* MoTaW₁₄ (I4̄2m): EAM (force field) shear modulus (Hill average) 130.2 GPa, Young's modulus (Hill average) 335.5 GPa, highest zone-centre vibration of the computed cell 305.9 cm⁻¹, energy of mixing from W7Mo and W7Ta in the P-4m2 structure -0.214 meV/atom
* ordered Ga₁.₅Al₀.₅O₃ (R3), tin-for-gallium substitution (Sn_Ga) (site 1 of 3), substituted fraction x = 1/12: MACE-MPA-0 (machine-learned potential) substitution energy 1.38 eV